{"formula": "H-elimination step Mo((CH₃)₃CN)2(N(CH₃)₂)2* → Mo((CH₃)₃CN)2(CH₃NCH₂)(N(CH₃)₂)* + H* on an Mo(321) surface carrying 7.8 O atoms nm⁻²", "case": "lateral cell area: 1.67 nm²", "xc": "harmonic transition-state theory on r2SCAN+rVV10//rev-vdW-DF2", "remark": "the same calculation in rev-vdW-DF2 missed its lab check on clean surfaces' barriers; the layer rearranges into a higher form than its reference, and a lower one may exist; may be too fast, as any rise to the separated fragments isn't counted", "log10 of the reaction probability per collision from the gas (300 °C, if the layer doesn't block it)": 0.0}
{"formula": "Rh(Me-amd)(CO)₂(ads) → Rh(CH₃NC(CH₃)NCH₂)(CO)₂(ads) + H(ads) on the Rh(111) surface precovered with 6.4 CH₃ per nm²", "case": "1.57 nm² cell, Me-amd: N,N'-dimethylacetamidinate", "xc": "harmonic transition-state theory on rev-vdW-DF2", "remark": "this method missed its lab check on clean surfaces' barriers; any barrier to entering the layer is left out; may be too fast, as any rise to the separated fragments isn't counted", "log10 of the reaction probability per collision from the gas (300 °C, if the layer doesn't block it)": 0.0}
{"formula": "reaction HCOOH* → HCO* + OH* on Ru(0001) precovered with 1.3 cod per nm²", "case": "1.59 nm² cell, cod: 1,5-cyclooctadiene", "xc": "harmonic transition-state theory on RPBE//rev-vdW-DF2", "remark": "any barrier to entering the layer is left out", "log10 of the reaction probability per collision from the gas (300 °C, if the layer doesn't block it)": -8.4}
{"formula": "the reaction N2H4* → 2 NH2* on Ir(111) precovered with 2.9 CH2CHCH2 per nm²", "case": "1.03 nm² cell", "xc": "harmonic transition-state theory on rev-vdW-DF2", "remark": "this method missed its lab check on clean surfaces' barriers; the layer rearranges into a higher form than its reference, and a lower one may exist; any barrier to entering the layer is left out", "log10 of the reaction probability per collision from the gas (300 °C, if the layer doesn't block it)": 0.0}